Ti2Co2SiGe in Pmc21, 4 + 4 superlattice by r²SCAN => average bond length from Ge to its 9 closest atoms 2.512 Å
monoclinic Nb₂Co₂SiGe in P2₁/m, superlattice, 2/2 stacking by r²SCAN => average bond length from Ge to its 9 closest atoms 2.529 Å, average bond length from Si to its 9 closest atoms 2.487 Å